With hybrid DFT (HSE06), we obtain for La3Mg6Sb7O28 [P-1] a calculated least direct gap of 3.12 eV.

Calculations on MnSnS2 [Pmn21] with r2SCAN+rVV10 yield a largest atomic moment of 4.13 μB, a magnetisation of 0.00 T and a lead of parallel spins over the best other order of -194 meV per magnetic atom.

Calculations on Zn5FeScO8 [R3m] with r2SCAN+U yield a shear modulus of 52 GPa and a Young's modulus of 141 GPa.

With DFT (r2SCAN), we obtain for LiScCr2Si2 [P4mm] a density of 3.55 g/cm³, an energy above competing phases of 129 meV/atom, a cohesive energy of 3.95 eV/atom and a states at Fermi level of 0.47 per eV per atom.

With DFT (r2SCAN), we obtain for ZrO2 [C2/m] a calculated band gap of 4.95 eV. As measured, ZrO2 (phase not stated) has a band gap of 5.8 eV (gate oxide).

Calculations on Nb2FeC [R-3m] with DFT (r2SCAN) yield a shear modulus of 70 GPa and a Young's modulus of 185 GPa.

Calculations on MnPtO4 [Fdd2] with BEEF-vdW yield a formation energy of -1.05 eV/atom.

Calculations on Cs9In5Si7O26 [P1] with r2SCANh yield a formation energy of -2.36 eV/atom.

With DFT (r2SCAN), we obtain for NiSnTe [P213] a volume of 21.0 Å³/atom.

With DFT (r2SCAN), we obtain for HfTi4As3 [Pnma] a mean linear thermal expansion at 300 K in the full quasi-harmonic approximation by r2SCAN of 10.4 10⁻⁶/K, a share of the positive part of the expansion at 300 K that modes with a negative Grüneisen parameter cancel, by r2SCAN of 0.00 %, a lowest thermal expansion in any direction at 300 K by r2SCAN of 5.4 10⁻⁶/K and a highest thermal expansion in any direction at 300 K by r2SCAN of 17.5 10⁻⁶/K.

Calculations on the NbCr4C3(01-18) surface [R-3m] with DFT (r2SCAN) yield a work function of 4.21 eV.

Calculations on Ti5V6O16 [R-3m] with r2SCAN+U yield a bulk modulus of 167 GPa.

With r2SCAN+U, we obtain for ZnNi3O4 [P6_3/mmc] a density of 6.75 g/cm³ and an energy above competing phases of 142 meV/atom.

With r2SCAN+rVV10, we obtain for PtSi2As4 [R-3] a net magnetic moment of 0.00 μB/atom.

With r2SCAN+rVV10, we obtain for Mn2Rh2S5 [P3m1] a density of 5.03 g/cm³, an energy above competing phases of 39 meV/atom and a cohesive energy of 4.58 eV/atom.

Calculations on BaYO(BO3) [C2] with DFT (r2SCAN) yield a volume of 14.6 Å³/atom.

Calculations on Mn4As3 [C2/m] with PBEsol+DMFT at 600 K with a fixed double counting yield a magnetic ions' share of the states at the poorer edge of the gap by DMFT, taken as 0 if there is no gap or a wide band sets it of 0.00 %.

Calculations on Hf4CrC5 [I4/m] with DFT (r2SCAN) yield a shear modulus of 165 GPa and a Young's modulus of 399 GPa.

Calculations on CoGa2Se3 [R-3m] with r2SCAN+rVV10 yield a largest atomic moment of 1.91 μB and a magnetisation of 0.00 T.

Calculations on the WC-type MoN(10-11) surface [P-6m2] with DFT (r2SCAN) yield a surface energy of 1.79 J/m2.

Calculations on In2SiF6 [Fm-3m] with r2SCAN+rVV10 yield a formation energy of -2.75 eV/atom.

Calculations on Be3Sb2P4 [R3m] with r2SCAN+rVV10 yield a formation energy of -0.04 eV/atom.

Calculations on KCo2Ge2 [I4/mmm] with DFT (r2SCAN) yield a formation energy of 0.01 eV/atom.

Calculations on SrBiMnFeO5 [P4/nmm] with DFT (r2SCAN) yield a net magnetic moment of 0.00 μB/atom.